{"compound": "[Rh(C6H5N3)(H2O)5]³⁺(aq)", "system": "octahedral, singlet, ligand bound by 1 ring N, protonated at ring N; ligand, in any protonation state: benzotriazole", "method": "B3LYP-D4/C-PCM with no outer waters", "Rh–N(ring) bond length [Å]": 1.998, "distance from Rh to the nearest coordinated water oxygen [Å]": 2.041, "length of the longest rhodium–water bond [Å]": 2.084}